DFT results

crystal & symmetry & system & method & remark & result & observed \\
\hline
Sc3Ga2Al2N7 & R-3m & - & HSE06 & - & cell volume per atom 9.9 Å³ per atom & - \\
NbPtAl & F-43m & - & LDA & doubtful: it includes the strain energy of another functional's geometry & formation energy from the elements -0.67 eV atom⁻¹ & - \\
trigonal BaLaPd₂P₂ & P3̄m1, trigonal & external pressure of 3 GPa & r2SCAN & - & lattice parameter a 4.210 Å; c-axis length 8.617 Å; ρ 6.918 g/cm³; ⟨dNN⟩ 2.696 Å; minimum first-shell distance around Ba 3.327 Å; maximum first-shell Ba–neighbour separation r_max 3.379 Å & - \\
hexagonal KIBr₂ & P6₃/mmc, hexagonal & - & LDA & - & average electron effective mass 0.64 mₑ & - \\
triclinic Au₂In₇Sn & P1, triclinic & - & HSE06 & - & formation energy from the elements -0.12 eV atom⁻¹ & - \\
orthorhombic ordered In₀.₂₅Ga₀.₇₅Sb₀.₅As₀.₅ & Pmm2, orthorhombic & - & PBEsol & - & formation energy from the elements -0.16 eV atom⁻¹ & - \\
monoclinic Si₃C & C2/m, monoclinic & (001) biaxial strain, ε = -0.75% & PBEsol & - & cell volume per atom 14.5 Å³ per atom & - \\
SbSeI & P3m1 & - & rev-vdW-DF2 & - & ρ 5.548 g/cm³; ⟨dNN⟩ 2.941 Å; lattice parameter a 4.129 Å; c-axis length 6.641 Å; mean distance d_avg of the 3 nearest atoms from the I site 3.196 Å & SbSeI (Pnma): density = 5.88 g/cm³ (298 K, X-ray) \\